{"compound": "Be₂PbTe₄Zn", "space_group": "P3m1", "method": "GGA-PBEsol", "remark": "without LO-TO splitting", "ω_max(Γ) [cm-1]": 436}
{"compound": "thallous telluride (Tl₂Te)", "space_group": "P-3m1", "method": "optB86b-vdW", "remark": "without LO-TO splitting", "ω_max(Γ) [cm-1]": 74}
{"compound": "molybdenum diarsenide (MoAs₂)", "space_group": "P6₃/mmc", "method": "MACE-MPA-0 (machine-learned potential)", "remark": "doubtful: it relaxed to a cell whose proportions differ from the given one's by over 8%; without LO-TO splitting", "ω_max(Γ) [cm-1]": 264}
{"compound": "CdMg₂Se₄Zn", "space_group": "P-4m2", "method": "GGA-PBEsol", "remark": "without LO-TO splitting", "ω_max(Γ) [cm-1]": 327}
{"compound": "Ca₄ClIP₂", "space_group": "R-3m", "method": "GGA-PBEsol", "remark": "without LO-TO splitting", "ω_max(Γ) [cm-1]": 313}
{"compound": "MgScZnNi", "space_group": "F-43m", "method": "SOGGA", "remark": "without LO-TO splitting", "ω_max(Γ) [cm-1]": 286}
{"compound": "K2SnH6", "space_group": "Fm-3m", "method": "r2SCAN meta-GGA", "remark": "without LO-TO splitting", "ω_max(Γ) [cm-1]": 1592}
{"compound": "Ge₂O₆Ti", "space_group": "P-31m", "method": "SevenNet-0 (machine-learned potential)", "remark": "without LO-TO splitting", "ω_max(Γ) [cm-1]": 682}